r²SCAN ΔSCF on r²SCAN+rVV10 geometries predicts that a surface O atom (bonded to H and Si, and to Ru of the adsorbate; level with the adsorbate-free surface's top heavy atom) beside the adsorbed product of the step O-H* + RuCp2 → O-Ru(C5H5)* + CpH on hydroxylated α-cristobalite SiO2(101) (single silanols, 4.9 OH/nm²) (surface coverage 0.61 nm⁻²) (remark: its lab check passed, but had no case like this; the product may have lower forms) has an O 1s core ionization energy (relative to the vacuum level of the surface with no adsorbate, calibrated using one experimental peak) of 539.25 eV, a XPS chemical shift of O 1s from the substrate component of 1.28 eV, an initial-state contribution to the O 1s core-level shift relative to the substrate peak of 1.17 eV and a final-state contribution to the O 1s core-level shift relative to the substrate peak of 0.11 eV.

ωB97M-V/SMD//B3LYP-D4 predicts that the aqueous In(OH)F(H2O)-NHIn(OH)2(H2O) + HCl reaction (In–N cleavage, InN cluster model) (3 additional explicit water molecules, 1 M preassociated etchant, incoming ligand binds to the metal first) (remark: this method missed its lab check; the metal has fewer neighbors than in many solids, so may react far more easily than its film; the metal may hold too few waters; ωB97M-V's barriers on metals are below measured ones; forms with a further bridge, which can be much lower, were left out) has an activation free energy at 25 °C (largest rise from the reactants or any earlier minimum) of 69.1 kJ/mol and a log10 k (Eyring, per bond, k in s⁻¹, 25 °C, 1 M preassociated etchant) of 0.7.

r²SCAN+rVV10//rev-vdW-DF2 gives Mo(111) with adsorbed MoOBr3 (remark: the same calculation in rev-vdW-DF2 missed its lab check on binding energies; some starts fell apart, so it may be short-lived) a harmonic ΔG_ads at 200 °C, 10 Pa of -4.61 eV, a harmonic ΔG_ads at 300 °C, 10 Pa of -4.31 eV and a harmonic ΔG_ads at 400 °C, 10 Pa of -4.01 eV.

PW6B95-D3(BJ)//ωB97X-D3(BJ) gives the gas-phase silylation SiHCl3 + Si2H6 → SiH3SiHCl2 + SiH3Cl (remark: not checked against measurements) a ΔH‡(298 K) relative to separated reactants on the singlet surface of 220.8 kJ/mol.

ωB97M-V//ωB97X-D3(BJ) predicts that the gas-phase dissociative electron attachment e⁻ + InH2(hmds) → InH2⁻ + hmds (hmds: bis(trimethylsilyl)amido) (remark: not checked against measurements) has a thermochemical threshold Eth(0 K) of 2.17 eV.

r²SCAN with half a core hole predicts that an O atom (neighbours Ga at 1.82 Å (which has 4 O), Zn at 1.95 Å (4 O), In at 2.08 Å (5 O)) in underdense amorphous InGaZnO4 of density 4.75 g/cm³ (no defects, quench #4, broadening = 1 eV, energy calibrated to expt. ZnO peak) (remark: such values missed their lab check; a learned potential made the glass) has an oxygen K-edge photoabsorption onset (defined by σ reaching 0.25 Mb) of 531.96 eV, a centroid energy of the O K-edge absorption spectrum between 528 and 548 eV of 539.05 eV, an O K-edge XAS peak position (1st of 4 peaks) of 534.1 eV, an O K-edge absorption peak energy (2nd of 4 peaks) of 535.8 eV, an O K-edge XAS peak energy E_peak (3rd of 4) of 539.3 eV and an E_peak (O K-edge XAS, peak 4 of 4) of 541.1 eV.

optB88-vdW//r²SCAN+rVV10 predicts that a full inhibitor layer of 1,3-diisopropylimidazol-2-ylidene (bound by IiPr → C9H15N2* + ½ H2) on W (110), bare (lateral cell area 1.48 nm², 1.3 molecules per square nanometre) (remark: r2SCAN+rVV10 missed its lab check on layers' densities and losses) has a mean reaction energy per molecule of -3.18 eV and a reaction energy of putting back the most weakly held molecule of -3.12 eV.

r²SCAN-D4//rev-vdW-DF2 predicts that the sublimation Cu2(C9H19N2O)2(s) → Cu2(C9H19N2O)2(g) (C9H19N2O has SMILES CCOC(=NC(C)C)[N-]C(C)C) (molecular crystal, sp. gr. P21/c, Z(primitive) = 2) (remark: the same calculation in rev-vdW-DF2 missed its lab check on differences between like compounds) has a magnitude of the static lattice energy (vibrations neglected) of 141.0 kJ/mol, a molar enthalpy of sublimation at T = 298 K of 136.8 kJ/mol and a static sublimation energy (D4 dispersion term only) of 94.9 kJ/mol.